## B_Ti substitutional defect in amorphous Ti35Al15N50, mean over sites
PBEsol on r2SCAN geometries results
remark: not checked against measurements; a learned potential made the glass; some hops differ from the host atom's; only 1 site gave a value; sites were chosen for an easy hop of the host's atom
activation energy of the vacancy hop relative to Ti's own (barrier difference less binding): 0.81 eV